Simulation summary

We ran ωB97M-V//ωB97X-D3(BJ) on gaseous TaCl2(OH) (name: dichloro(hydroxo)tantalum) (remark: a ground state's spin is unsure; spin-contaminated) and found that its anion relaxation energy, E(rearranged minimum) − E(neutral geometry) is -0.29 eV.